formula & theory & oxygen coverage [ML] \\
\hline
oxygen on W(110), after 30 L of O2 at 400 K & kinetic Monte Carlo on the mean of r²SCAN and BEEF-vdW & 0.75 \\
O/Ru(0001) system after a total O2 exposure of 3 L at T = 400 K & kinetic Monte Carlo on r²SCAN (VASP) & 0.085 \\